monoclinic Cs<sub>2</sub>Tl<sub>3</sub>I<sub>4</sub>Br [#12] / optB88-vdW (remark: doubtful: it includes the strain energy of another functional's geometry) / energy of mixing from Cs2Tl3I5 and Cs2Tl3Br5 in the C2/m structure: -1.635 meV/atom
monoclinic Cs<sub>2</sub>Tl<sub>3</sub>IBr<sub>4</sub> [#8] / HSE06 / energy of mixing from Cs2Tl3I5 and Cs2Tl3Br5 in the C2/m structure: 4.994 meV/atom